Simulation summary

formula; symmetry; case; functional; result
V3W5 intermetallic; Im-3m; -; r²SCAN; "lattice constant a 6.198 Å; density ρ 14.95 g cm⁻³; average nearest-neighbor distance 2.684 Å; average distance between W and its 8 nearest neighbours 2.684 Å"
Hf15Te10Br2; Cm; small pair separation; r²SCAN; "lattice constant a 15.14 Å; length of lattice vector b 11.18 Å; lattice constant c 10.67 Å; shortest Br···Br pair distance d_min 3.657 Å"
B5N4As; Imm2; Cd_B defect (next to 4 N), on 1 of 25 sublattice sites; r²SCAN; "lattice constant a 2.738 Å; length of lattice vector b 13.93 Å; lattice constant c 3.949 Å; ⟨d_NN⟩ (dopant site, 4-fold coordination) 2.056 Å; atomic volume change ΔΩ/Ω_0 4.057 %"
A15 V3Pd; Pm-3n; Sn_V defect, on 1 of 24 sublattice sites; r²SCAN; "lattice constant a 4.806 Å; ⟨d_NN⟩ (dopant site, 14-fold coordination) 2.850 Å; atomic volume change ΔΩ/Ω_0 1.579 %"
ZnSnSb2; I-42d; Ag substituting for Sn, 1 in 8; r²SCAN; "lattice constant a 6.305 Å; lattice constant c 12.53 Å; ⟨d_NN⟩ (dopant site, 4-fold coordination) 2.713 Å; atomic volume change ΔΩ/Ω_0 -1.329 %"
Rb2KNbO4 (rubidium potassium niobium oxide); I-42m; -; r²SCAN; "lattice constant a 5.698 Å; lattice constant c 11.56 Å"
NaBa3TaO6 (sodium barium tantalum oxide); R-3c; Zr_Ta defect, on 1 of 4 sublattice sites; r²SCAN; "lattice constant a 10.33 Å; lattice constant c 11.98 Å; ⟨d_NN⟩ (dopant site, 6-fold coordination) 2.119 Å; atomic volume change ΔΩ/Ω_0 0.968 %"
Ba4Cu3Zn intermetallic; Pmm2; -; GGA-PBEsol; "lattice constant a 4.504 Å; length of lattice vector b 4.450 Å; lattice constant c 12.84 Å; density ρ 5.196 g cm⁻³; average nearest-neighbor distance 2.895 Å; average distance between Cu and its 2 nearest neighbours 2.523 Å"
hafnium triselenide; P2_1/m; Pb_Se defect (site 2 of 3), on 1 of 24 sublattice sites; r²SCAN+rVV10; "lattice constant a 5.308 Å; length of lattice vector b 3.717 Å; lattice constant c 9.806 Å; mean dopant–nearest-neighbour distance 2.793 Å; atomic volume change ΔΩ/Ω_0 0.804 %"
HfZr4Se10 (hafnium zirconium selenide); C2/m; Cl_Se defect (site 3 of 5), on 1 of 30 sublattice sites; r²SCAN+D3(BJ); "lattice constant a 14.01 Å; length of lattice vector b 3.765 Å; lattice constant c 14.44 Å; ⟨d_NN⟩ (dopant site, 3-fold coordination) 2.719 Å; atomic volume change ΔΩ/Ω_0 -0.388 %"
lithium niobate; Pm; N_O defect (2-fold site), on 1 of 18 sublattice sites; r²SCAN; "lattice constant a 3.900 Å; length of lattice vector b 3.909 Å; lattice constant c 4.128 Å; mean dopant–nearest-neighbour distance 1.886 Å; atomic volume change ΔΩ/Ω_0 0.512 %"
Pt2In3 intermetallic; P-3m1; Ta_In defect (6-fold site), on 1 of 18 sublattice sites; r²SCAN; "lattice constant a 4.561 Å; lattice constant c 5.574 Å; ⟨d_NN⟩ (dopant site, 6-fold coordination) 2.682 Å; atomic volume change ΔΩ/Ω_0 -0.195 %"